When GeSbSnTeZr2 (space group No. 99) is calculated with r²SCAN, the net magnetization is 0.0 Bohr magnetons per atom.
We ran r2SCAN+rVV10 on Ag2F18Hg2Ni (space group No. 147) and found that its net magnetization is 0.0 Bohr magnetons per atom.